MgZnO2 (Pmc21), Be on Mg's site, an ordered alloy, with the pure elements as reservoirs by rev-vdW-DF2 with HSE06 band edges (remark: not checked against measurements) -> formation energy with Fermi level in mid gap 0.13 eV, most stable charge with Fermi level in mid gap 0.00 e
Si(001)/SiO2/Hf0.5Zr0.5O2 stack, O atom (bonded to 1 H at 0.98 Å, 2 Hf at 2.19 to 2.48 Å and 1 Zr at 2.32 Å; bonded to the added H; 2.1 Å into the amorphous Hf0.5Zr0.5O2 from the SiO2/Hf0.5Zr0.5O2 interface nearest the channel's lower face) at interstitial H (charge +1; 1.4 Å into the amorphous Hf0.5Zr0.5O2 from the SiO2/Hf0.5Zr0.5O2 interface nearest the channel's lower face) in a stack by HSE06 ΔSCF (remark: atoms' shifts narrowly missed their lab check; one small model of the interface; a final state kept from drawing electrons into an empty level; includes this model's interface dipole) -> core-level O 1s binding-energy shift (relative to the mean line inside the amorphous SiO2 on the channel's upper face without the defect) 0.21 eV
N on Si's site with added H near the interface of pseudomorphic Si0.75Ge0.25 on Si(001), depth in Si = 7.2 Å, relative to interface 1 by r2SCAN meta-GGA (remark: one site in one model; shallow levels aren't counted) -> stable charge across the gap of Si0.75Ge0.25 0.00 e
HfZrO4 (Pc), N on O's site next to Ti on Hf's site, polar orthorhombic phase, Hf and Zr in alternate (001) planes, charge +1, at a 3-fold site of O, C1 symmetry, local vibrational mode: the only one, mainly a stretch of O-N by HSE06 at r2SCAN's lattice (remark: its lab check passed, but had no case like this; may lie within the host's longitudinal optical band) -> harmonic wavenumber 894 cm-1